Simulation summary

Compound & Space group & Case & Functional & Remark & Result & experiment \\
\hline
PbO & - & two-dimensional crystal, εyy = +2.4%, other strain components zero, y in-plane and ⊥ shortest lattice vector & HSE03 & - & computed smallest direct gap 3.550 eV & - \\
Al3CuTi2 & Cm & -1.5% biaxial strain parallel to (010) & DFT-r2SCAN & - & volume 14.9 Å³/atom & - \\
SnSi2 & P-3m1 & - & B3PW91 & - & computed band gap 0.89 eV & - \\
GeBiSbSe4 & I-4m2 & - & DFT-PBE & - & formation energy -0.19 eV/atom & - \\
TiTaRu2 & Fm-3m & - & PET-OMAD-S (machine-learned potential) & - & volume 14.8 Å³/atom & - \\
h-BN & - & - & B3PW91 & - & computed band gap 5.19 eV & band gap = 6.4 eV (hexagonal, approximate) \\
BiZrCaKO6 & F-43m & - & DFT-r2SCAN & doubtful & hole mass (harmonic mean over directions) 1.407 m_e & - \\
NbTe2 & - & two-dimensional crystal & DFT-PBEsol & - & mean distance to the nearest neighbour 2.786 Å; height between the outermost atoms 3.689 Å; lattice constant a 3.617 Å; mean distance from the Te site to its 3 nearest neighbours 2.786 Å & - \\